Calculated properties

Formula	Space group	Case	Functional	Work function [eV]
DyCr4Al8	I4/mmm	(101) surface, ending in DyCr2Al2 over Al	r2SCAN	3.90
Y3Rh(010)	#62	top layer Y, then YRh	r2SCAN	2.86
Hf4CuP	P4/mcc	(100) surface, ending in Hf over Hf and P	r2SCAN	3.61
ScZrN2(001)	#123	top layer ScN, then ZrN	r2SCAN	2.19